Computed values

We ran RPBE on the interstitial C atom diffusing along the (011) twin boundary of MnP-prototype NiSi (remark: not checked against measurements) and found that its E_seg relative to the same defect in bulk NiSi (negative = bound) is -0.59 eV.